DFT results

MoPd5 in Cmmm, neutral palladium monovacancy (site 2 of 3), in the molybdenum-rich limit, using a cell of 36 atoms | r²SCAN-L (remark: doubtful: it includes the strain energy of another functional's geometry) | formation energy 1.34 eV
InBi in I4/m, neutral indium-on-bismuth antisite, in the indium-rich limit, using a cell of 24 atoms | r2SCAN (remark: doubtful) | formation energy 0.12 eV
Nb7V in I4/mmm, neutral V vacancy, 32-atom cell, V-rich | vdW-DF2 (remark: doubtful: it includes the strain energy of another functional's geometry) | formation energy 1.93 eV
Hf4Sb2AsP in P-3m1, neutral arsenic-on-antimony antisite, 32-atom simulation cell, with respect to the elemental phases | HSE06 (remark: doubtful: it includes the strain energy of another functional's geometry) | formation energy -0.69 eV
MgLaRu2Ge2 in P4mm, neutral germanium-on-ruthenium antisite, 24-atom simulation cell, with respect to the elemental phases | r²SCAN+SOC (remark: doubtful: it includes the strain energy of another functional's geometry) | formation energy 2.17 eV
CuSn2GaO4 in C2/m, neutral copper monovacancy, 32-atom simulation cell, with respect to the elemental phases | BEEF-vdW (remark: doubtful: it includes the strain energy of another functional's geometry) | formation energy 1.02 eV
Ag2HgI4 in I-4, neutral iodine monovacancy, 35-atom simulation cell, with respect to the elemental phases | HSE06 (remark: doubtful: it includes the strain energy of another functional's geometry) | formation energy 2.21 eV
YSc4CuS8 in R3m, neutral scandium monovacancy (6-fold site), 28-atom simulation cell, with respect to the elemental phases | r²SCAN+D3(BJ)-ATM | formation energy 8.56 eV
SnClBr in Pnma, neutral bromine monovacancy, 24-atom simulation cell, with respect to the elemental phases | MACE-MPA-0 (machine-learned potential) (remark: doubtful: it includes the strain energy of another functional's geometry) | formation energy 2.35 eV
Ta3CrAl2C2 in P3m1, neutral tantalum-on-chromium antisite, 32-atom simulation cell, with respect to the elemental phases | r2SCAN | formation energy -0.97 eV
Ta5Si3N in P63/mcm, neutral silicon monovacancy, 36-atom simulation cell, with respect to the elemental phases | HSE06 (remark: doubtful: it includes the strain energy of another functional's geometry) | formation energy 2.91 eV
NaBa3SbO6 in R-3c, neutral Na-on-Ba antisite, 44-atom cell, from the pure elements | LAK (remark: doubtful: it includes the strain energy of another functional's geometry) | formation energy 4.57 eV
Ti2CoNi2Si10 in R-3m, neutral titanium-on-silicon antisite (next to 1 Ni, 3 Si and 3 Ti), 45-atom simulation cell, with respect to the elemental phases | LDA (remark: doubtful: it includes the strain energy of another functional's geometry) | formation energy 1.58 eV
Cu2O3 in Cmmm, neutral copper monovacancy (site 2 of 3), in the copper-rich limit, using a cell of 30 atoms | GAM (remark: doubtful: it includes the strain energy of another functional's geometry) | formation energy 2.68 eV
Li2SrSiO4 in I-42m, neutral Li vacancy, 32-atom cell, from the pure elements | HSE06 (remark: doubtful: it includes the strain energy of another functional's geometry) | formation energy 5.32 eV
Mg3Y3CuGe2 in P-62m, neutral Y vacancy, 27-atom cell, from the pure elements | PBEsol | formation energy 3.08 eV
LaY4Al5 in P4/mmm, neutral yttrium monovacancy (site 2 of 2), 40-atom simulation cell, with respect to the elemental phases | r2SCAN | formation energy 1.97 eV
Y8IrZn2 in P-1, neutral iridium interstitial, 33-atom simulation cell, with respect to the elemental phases | r2SCAN | formation energy -1.42 eV
SnGe3 in R3m, neutral tin-on-germanium antisite (site 6 of 6), in the germanium-rich limit, using a cell of 32 atoms | LDA (remark: doubtful: it includes the strain energy of another functional's geometry) | formation energy 0.11 eV
LiZrMn2Se6 in P-3m1, neutral selenium monovacancy (next to 3 Mn), 30-atom simulation cell, with respect to the elemental phases | r2SCAN (remark: doubtful: it includes the strain energy of another functional's geometry) | formation energy 0.93 eV
Pb7SSe5Te in Cm, neutral selenium monovacancy (site 1 of 5), 42-atom simulation cell, with respect to the elemental phases | PET-OMat-S (machine-learned potential) | formation energy 2.04 eV
hilgardite-1A (Ca2H2B5O10Cl), neutral oxygen monovacancy (site 5 of 10), 40-atom simulation cell, with respect to the elemental phases | HSE06 (remark: doubtful: it includes the strain energy of another functional's geometry) | formation energy 6.27 eV
HfTaC2 in R-3m, neutral Hf vacancy, 28-atom cell, from the pure elements | WC (remark: doubtful: it includes the strain energy of another functional's geometry) | formation energy 6.49 eV
RhPtAl2 in Cmmm, neutral platinum monovacancy, 32-atom simulation cell, with respect to the elemental phases | MS-PBEl (remark: doubtful: it includes the strain energy of another functional's geometry) | formation energy 2.02 eV
Hf6PdIn2 in P-62m, neutral hafnium-on-indium antisite, 27-atom simulation cell, with respect to the elemental phases | PBEsol | formation energy 0.62 eV
Ga2PAs in P-4m2, neutral arsenic monovacancy, 32-atom simulation cell, with respect to the elemental phases | r2SCAN (remark: doubtful) | formation energy 3.68 eV
Ti6CuGa2 in P-62m, neutral gallium monovacancy, 27-atom simulation cell, with respect to the elemental phases | optB86b-vdW (remark: doubtful: it includes the strain energy of another functional's geometry) | formation energy 2.75 eV
Cs2SeS2 in Cmc21, neutral cesium monovacancy (site 1 of 2), 40-atom simulation cell, with respect to the elemental phases | PET-OMat-S (machine-learned potential) | formation energy 2.05 eV
Ir2CoAl3 in P4/mmm, neutral cobalt-on-iridium antisite, 24-atom simulation cell, with respect to the elemental phases | BLYP (remark: doubtful: it includes the strain energy of another functional's geometry) | formation energy 0.64 eV
Cd7Se5Te2 in I-4m2, neutral cadmium monovacancy (site 4 of 4), 28-atom simulation cell, with respect to the elemental phases | r2SCAN | formation energy 2.63 eV
HfNi4Au in F-43m, neutral nickel monovacancy, 24-atom simulation cell, with respect to the elemental phases | PBEsol | formation energy 1.68 eV
LaRhAl11 in P-1, neutral aluminum monovacancy (next to 12 Al, 1 La and 1 Rh), 26-atom simulation cell, with respect to the elemental phases | PET-MAD-S 1.6 (machine-learned potential) | formation energy 0.85 eV